With r²SCAN+rVV10, we obtain for a polar Pca2_1 Hf<sub>0.5</sub>Zr<sub>0.5</sub>O<sub>2</sub>(001) slab between the (110) faces of two molybdenum electrodes shorted together (8 cation planes thick, ordered alloy, bcc Mo strained to fit the film, abrupt single-domain model, polarization counted from cubic fluorite, polarized from bottom to top, with one added O atom between cation planes 6 and 7 from the bottom, one per 79 Å², neutral cell, planes counted from the interface that the polarization points away from) (remark: not checked against measurements) an out-of-plane polar cation–anion displacement in cation layer 2 of 0.29 angstrom, an out-of-plane polar cation–anion displacement in cation layer 3 of 0.30 angstrom, an out-of-plane polar cation–anion displacement in cation layer 4 of 0.31 angstrom, an out-of-plane polar cation–anion displacement in cation layer 5 of 0.31 angstrom, an out-of-plane polar cation–anion displacement in cation layer 6 of 0.31 angstrom and an out-of-plane polar cation–anion displacement in cation layer 7 of 0.21 angstrom.